Task: estimate the ωB97X result for SbN9 in R-3 (at 6 GPa).
Answer: theoretical min. direct gap 7.316 eV

Task: estimate the HISS result for Co2CuAl intermetallic in Fmmm, #69 (remark: doubtful: the cell isn't fully relaxed).
Answer: magnetization M 0.87 μ_B/atom

Q: What does HSE06 give for CaYAg2Ga4 intermetallic in Amm2, #38?
A: The DOS within ~0.2 eV of E_F is 0.252 states/eV per atom.

Task: estimate the HSE06 result for Pd2Al in I4/mmm.
Answer: DOS within ~0.2 eV of E_F 0.242 states/eV per atom

Task: estimate the r2SCAN result for La4O4TeS in Cmmm, #65 (+1.6% (100) biaxial strain, out-of-plane dimension fixed).
Answer: theoretical min. direct gap 2.783 eV

Task: estimate the optB88-vdW result for CdCuOS in P4/nmm, #129 (+0.75% (100) biaxial strain).
Answer: volume per atom 16.7 Å3/atom

Q: What does PBEsol give for Cd3HgS2Te2 in P3m1, #156 (under uniaxial strain of +1% in the [0001] direction)?
A: The strain energy E_s is 0.541 meV/atom and the uniaxial stress (+ tensile, − compressive) is 0.595 GPa.

Task: estimate the r2SCAN result for Ag2CuAsTe4 in I-4.
Answer: volume per atom 29.7 Å3/atom

Q: What does HSE03 give for LiCd2GaS4 in I-42m (+1.5% biaxial strain in the (001) plane) (remark: without LO-TO splitting)?
A: The highest Γ-point phonon frequency is 338 cm⁻¹.

Task: estimate the r2SCAN result for MgZn2Te3 (magnesium zinc telluride) in P31m, #157.
Answer: volume per atom 30.3 Å3/atom

Q: What does BLYP give for chalcopyrite magnesium silicon diphosphide in I-42d, #122?
A: The theoretical band gap E_g is 1.74 eV.
Experiment gives it a band gap of 2.03 eV (chalcopyrite, 298 K, pseudodirect, E perpendicular to c, photoconductivity).

Task: estimate the PBEsol result for BaCdO2 (barium cadmium oxide) in R-3m, #166.
Answer: hole conductivity effective mass (directional harmonic mean) 0.892 m_e, elastic constant C11 132.0 GPa, elastic constant C12 101.3 GPa, elastic constant C13 71.40 GPa, elastic constant C33 149.4 GPa and elastic constant C44 33.88 GPa

Q: What does LDA give for MgSc2SnO6 in R3?
A: The theoretical min. direct gap is 3.920 eV.

Task: estimate the HSE06 result for ZrTaSi (zirconium tantalum silicide) in P4/nmm, #129.
Answer: theoretical band gap E_g 0.00 eV

Task: estimate the PBEsol result for Ca6ZrSe8 (calcium zirconium selenide) in Fm-3m, #225 (-1.2% (111) biaxial strain).
Answer: volume per atom 25.9 Å3/atom

Task: estimate the PET-OMat-S (machine-learned potential) result for RbLiCl2 (rubidium lithium chloride) in P4/nmm, #129 (remark: without LO-TO splitting).
Answer: highest Γ-point phonon frequency 372 cm⁻¹

Task: estimate the PET-OMat-S (machine-learned potential) result for NbPt5 intermetallic in P2/m, #10.
Answer: volume per atom 15.9 Å3/atom

Q: What does PBEsol give for NaSnP (sodium tin phosphide) in R3m, #160?
A: The conduction-band effective mass is 0.26 m_e.

Q: What does GW (G0W0 from r²SCAN) give for Mg4SeTe3 in R3m, #160 (-2.4% (0001) biaxial strain)?
A: The theoretical band gap E_g is 3.43 eV.

Task: estimate the HSE06 result for AuAlS2 (gold aluminum sulfide) in P2/c, #13 (under uniaxial strain of +2.25% in the [001] direction, other dimensions fixed) (remark: without LO-TO splitting).
Answer: highest Γ-point phonon frequency 433 cm⁻¹

Task: estimate the vdW-DF3-opt2 result for ScZrRhCu in F-43m (+2.25% biaxial strain in the (001) plane).
Answer: DOS within ~0.2 eV of E_F 0.768 states/eV per atom, avg. Fermi velocity v_F 3.784 10⁵ m/s, strain energy E_s 6.937 meV/atom and mean in-plane stress σ_∥ (positive = tensile) 3.061 GPa

Q: What does PBEsol give for BaAu2SnS2Se2 in C2 (remark: without LO-TO splitting)?
A: The highest Γ-point phonon frequency is 319 cm⁻¹.

Task: estimate the HSE06 result for ZrSiC2 in P3m1, #156 (+2.4% (0001) biaxial strain).
Answer: theoretical min. direct gap 1.685 eV

Q: What does DD-RSH-CAM give for CaMgBiI (calcium magnesium bismuth iodide) in R-3m, #166?
A: The theoretical min. direct gap is 2.627 eV.